{"formula": "In2Al3As5", "sg": "R3m", "xc": "PET-OMat-S (machine-learned potential)", "bulk modulus K [GPa]": 58}
{"formula": "HfS2 (hafnium disulfide)", "case": "two-dimensional structure, in-plane uniaxial ε = +3%, ⊥ shortest lattice translation, other dimensions kept constant", "xc": "HSE06", "valence band maximum below the vacuum level [eV]": 6.93}